Calculations on the band of the Si-N stretch of NH2 bonded to Si (mixed with the motion of the slab's own bonds; one mode per cell) at the reacting site before the step N-H* + SiH2I2 → N-SiH2I* + HI on β-Si3N4(0001) with 6.0 NH2 and 6.0 NH per nm² (1.5 nm² cell) with r2SCAN+rVV10 yield an average interatomic distance in the bonds that stretch of 1.728 angstrom, a longitudinal interatomic force constant (Cartesian IFC) of the bond of 20.2 eV/Å² and a contrib. of named motion to band of 65 %.

With PBEsol, we obtain for the band of the Hf-N stretch of N bonded to two C and Hf (mixed with the skeletal bend at N bonded to two C and Hf; the lower in wavenumber of 2 such; 2 modes per cell) at the reacting site before the step O-H* + O-Hf(NEtMe)3* → (O)2Hf(NEtMe)2* + HNEtMe (earlier: Hf(NEtMe)4 binds at O-H and loses NEtMe as HNEtMe) on a-SiO2 surface at a coverage of 4.1 OH/nm² (A_cell = 1.5 nm²) (remark: one small patch, and a learned potential made the glass) an average interatomic distance in the bonds that stretch of 2.044 angstrom.

Calculations on the band of the antisymmetric Sn-H stretch of SnH3 bonded to Si (one mode per cell) at the reacting site after the step SnH4(g) → SnH3* + H* (at the two atoms of one dimer (bare Si and bare Si)) on clean Si(001)-2×1 (2.4 nm² cell) with rev-vdW-DF2 (remark: the product may have lower forms) yield an average interatomic distance in the bonds that stretch of 1.723 angstrom.